According to r2SCAN on r2SCAN+rVV10 geometries, intact adsorbed GaMe3 on SiO₂(0001) (α-quartz, 9.7 geminal silanols/nm²) (adsorbate coverage of 0.70 per nm²) has a shift of the vacuum level by the adsorbate (relative to the adsorbate-free surface) of 0.10 eV.